Simulation summary

We ran r²SCAN+U on CdMn3O6 [R-3] and found that its calculated density is 5.72 g/cm³ and its signed distance to the hull of all other phases (positive above) is 40 meV atom⁻¹.
We ran r2SCAN meta-GGA on AgPt2O5 [C2/c] and found that its current spin polarization P (maximized over direction) is 27 %, its maximal altermagnetic spin-splitting energy is 0.17 eV, its mean altermagnetic spin-splitting energy ⟨ΔE⟩ is 0.033 eV and its energy of the lowest non-altermagnetic order relative to the lowest altermagnetic order is -7.3 meV per magnetic atom.
When Co2NiB3 [P2_1/m] is calculated with DFT (PBE), the calculated density is 7.36 g/cm³, the signed distance to the hull of all other phases (positive above) is -6 meV atom⁻¹, the cohesive energy E_c is 5.95 eV per atom and the electronic DOS g(E_F) is 0.28 per eV per atom.
When Zr5BeGe3 [P6_3/mcm] is calculated with r2SCAN meta-GGA, the magnetization M is 0.00 μ_B/atom.
We ran r2SCAN meta-GGA on RbV2SbO8 [C2/m] (nonmagnetic calculation) and found that its mean atomic volume is 16.7 A^3/atom.
We ran DFT (PBE) on Tc2FeAl [Fm-3m] and found that its calculated density is 8.53 g/cm³, its signed distance to the hull of all other phases (positive above) is 167 meV atom⁻¹, its cohesive energy E_c is 5.67 eV per atom and its electronic DOS g(E_F) is 1.04 per eV per atom.
We ran DFT (PBE) on BaPtSi [P213] and found that its ΔH_f is -0.97 eV per atom.
When CuPSe [C2/c] is calculated with r²SCANh, the mean atomic volume is 19.7 A^3/atom.